DFT results

According to DFT (r2SCAN), V12MnGe3 in Pmmm has a μ_Mn of -2.10 Bohr magnetons.

At the DFT (r2SCAN) level, LaCo2Sb2 in P4/nmm shows a μ_La of -0.03 Bohr magnetons.

According to DFT (r2SCAN), TiFeAl in Pnma has a μ_Ti of -0.71 Bohr magnetons, a μ_Fe of 2.06 Bohr magnetons and a μ_Al of -0.04 Bohr magnetons.

According to r²SCAN+rVV10, NaCaNpCl6 in P-31c has a μ_Np of 3.68 Bohr magnetons.

At the DFT (r2SCAN) level, Li3CeY2S6 in C2/m shows a μ_Ce of 0.99 Bohr magnetons.

According to DFT (r2SCAN), Fe2Ni in C2/m has a μ_Ni of 0.85 Bohr magnetons.

At the DFT (r2SCAN) level, V6Mn5Co in Immm shows a μ_Co of 0.91 Bohr magnetons.

According to DFT (r2SCAN), YFe2Ga in Pmma has a μ_Y of -0.18 Bohr magnetons and a μ_Ga of -0.07 Bohr magnetons.

According to DFT (r2SCAN), YNi4Rh in Cmmm has a μ_Y of -0.07 Bohr magnetons and a μ_Rh of 0.34 Bohr magnetons.

At the DFT (r2SCAN) level, SrInPuO6 in P-31c shows a μ_Pu of 1.20 Bohr magnetons and a μ_O of -0.07 Bohr magnetons.

At the DFT (r2SCAN) level, Cr4SnSe8 in F-43m shows a μ_Cr of 2.92 Bohr magnetons and a μ_Sn of 0.04 Bohr magnetons.

At the r²SCAN+rVV10 level, Cs4NaPu3Br12 in Im-3m shows a μ_Pu of 5.27 Bohr magnetons.

According to DFT (r2SCAN), NiPdPtZn in I-4m2 has a μ_Ni of 1.00 Bohr magnetons, a μ_Pd of 0.18 Bohr magnetons and a μ_Pt of 0.21 Bohr magnetons.

At the DFT (r2SCAN) level, BaNiPuS3 in Cmcm shows a μ_Ni of -0.70 Bohr magnetons and a μ_Pu of 4.45 Bohr magnetons.

According to r²SCAN+U, CaVMoO6 in Cc has a μ_V of 0.72 Bohr magnetons.

At the DFT (r2SCAN) level, Pa2TeS in R-3m shows a μ_Pa of 0.36 Bohr magnetons.

At the r²SCAN+U level, Na4Al3Cr(P2O7)4 in P1 shows a μ_Cr of 2.40 Bohr magnetons.

According to DFT (r2SCAN), Fe2Pd3Au in P4/mmm has a μ_Fe of 3.32 Bohr magnetons.

According to r²SCAN+rVV10, C26H34N8NiO6S2 in P-1 has a μ_Ni of 1.63 Bohr magnetons.

According to r²SCAN+U, Na2LiMnCl6 in P1 has a μ_Mn of 3.80 Bohr magnetons.

At the r²SCAN+U level, CeNiUO6 in P-31c shows a μ_Ce of 0.05 Bohr magnetons, a μ_Ni of 1.67 Bohr magnetons and a μ_O of 0.04 Bohr magnetons.

According to DFT (r2SCAN), Sr2EuSbO6 in R-3 has a μ_Eu of 5.92 Bohr magnetons.

According to r²SCAN+rVV10, Cs2Ce2YS6 in C2/m has a μ_Ce of 0.56 Bohr magnetons.

According to DFT (r2SCAN), CaCo4Sb12 in Im-3 has a μ_Ca of 0.06 Bohr magnetons and a μ_Co of 0.49 Bohr magnetons.

At the r²SCAN+U level, Sr4AmTi5O15 in C2/m shows a μ_Am of 6.21 Bohr magnetons.

According to r²SCAN+U, CaVF6 in P-1 has a μ_V of 0.79 Bohr magnetons.

According to r²SCAN+U, SrCu(OH)4·H2O in P2/c has a μ_Cu of 0.69 Bohr magnetons.

According to r²SCAN+U, Ag4CuF6 in P4/mnc has a μ_Cu of 0.78 Bohr magnetons.

According to DFT (r2SCAN), CeIr2Ge2 in P4/nmm has a μ_Ce of 0.80 Bohr magnetons.

At the DFT (r2SCAN) level, K3CeF8 in Pm-3m shows a μ_Ce of -0.04 Bohr magnetons and a μ_F of 0.13 Bohr magnetons.

At the r²SCAN+rVV10 level, Ga2PaBr6 in R-3 shows a μ_Pa of 0.96 Bohr magnetons.

According to DFT (r2SCAN), V2Mn in Cmcm has a μ_Mn of -1.83 Bohr magnetons.